Computed values

At the optB88-vdW//r²SCAN+rVV10 level, the reaction [C6H6N]* + SiH3(NSi2H6) → NSi2H6* + [C6H6N]SiH3 at a full inhibitor layer of aniline (bound by aniline → C6H6N* + ½ H2; 5.4 per nm²) on bare Cu(111) slab (simulation cell cross-section 1.48 nm²) (remark: not checked against measurements; a surface atom is drawn up, over an unknown barrier; an inhibitor lifts off the surface, over an unknown barrier; from a constrained structure, not a true saddle) shows an apparent activation energy relative to the separated reactants of 1.79 eV and a reaction barrier from the adsorbed state of 2.28 eV. According to rev-vdW-DF2//r²SCAN+rVV10, the reaction O-[C6H12BO2]* + Hf(NMe2)4 → O-Hf(NMe2)3* + [C6H12BO2]NMe2 (Hf(NMe2)4 = tetrakis(dimethylamido)hafnium) at a full inhibitor layer of pinacolborane (bound by HBpin + H* → BC6H12O2* + H2; 3.3 per nm²), less one molecule per cell, on amorphous HfO₂ film surface with an areal OH density of 6.7/nm² (simulation cell cross-section 1.19 nm²) (remark: not checked against measurements; from a constrained structure, not a true saddle; one patch of a glass that a learned potential made; the true top may be higher) has an apparent activation energy relative to the separated reactants of 0.83 eV and a reaction barrier from the adsorbed state of 1.66 eV. According to r²SCAN+rVV10, the reaction Mo(CO)6 → Mo(CO)5* + CO at a full inhibitor layer of (dimethylamino)dimethyl(octyl)silane (bound by SiMe2(nOct)(NMe2) + H* → SiC10H23* + C2H7N; 2.8 per nm²) on amorphous SiO₂ film surface with an areal OH density of 4.1/nm² (simulation cell cross-section 1.45 nm²) (remark: not checked against measurements; a higher saddle may lie on the way; an unconfirmed saddle; one patch of a glass that a learned potential made; the slab has a lower form) has an apparent activation energy relative to the separated reactants of 2.09 eV, a reaction barrier from the adsorbed state of 2.85 eV and an inhibitor-induced shift in transition-state energy (inhibited minus uninhibited surface, each at its best site) of 1.71 eV. According to rev-vdW-DF2//r²SCAN+rVV10, the reaction HfCp(NMe2)3 → Hf(C5H5)(NMe2)2* + NMe2* (HfCp(NMe2)3 = (cyclopentadienyl)tris(dimethylamido)hafnium) on Ru(0001) with a (2×2) overlayer of 0.25 ML O in hcp hollow sites (simulation cell cross-section 1.01 nm²) (remark: r2SCAN+rVV10 missed its lab check on barriers; crowded by its periodic images) has an apparent activation energy relative to the separated reactants of -1.62 eV. At the r²SCAN+rVV10 level, the reaction Hf(OiPr)4 → C12H27HfO4* + H* (by C-H scission; Hf(OiPr)4 = tetraisopropoxohafnium) at a full inhibitor layer of butanethiol (bound by BuSH → C4H9S* + ½ H2; 6.1 per nm²) on bare W(110) slab (simulation cell cross-section 1.48 nm²) (remark: not checked against measurements; from a constrained structure, not a true saddle; the inhibitors move aside, over an unknown barrier) shows an apparent activation energy relative to the separated reactants of 3.71 eV, a reaction barrier from the adsorbed state of 4.43 eV and an inhibitor-induced shift in transition-state energy (inhibited minus uninhibited surface, each at its best site) of 7.07 eV. At the rev-vdW-DF2//r²SCAN+rVV10 level, the reaction Mo(cht)(CO)3 → C10H7MoO3* + H* (by C-H scission, on the surface's metal atoms; Mo(cht)(CO)3 = tricarbonyl(cycloheptatriene)molybdenum) at a full inhibitor layer of trimethoxy(propyl)silane (bound by Si(nPr)(OMe)3 → SiC5H13O2* + CH3O*; 1.7 per nm²), less one molecule per cell, on clean (100) surface of TiN (simulation cell cross-section 1.78 nm²) (remark: not checked against measurements; from a constrained structure, not a true saddle) shows an apparent activation energy relative to the separated reactants of 0.26 eV, a reaction barrier from the adsorbed state of 1.66 eV and an inhibitor-induced shift in transition-state energy (inhibited minus uninhibited surface, each at its best site) of 0.43 eV.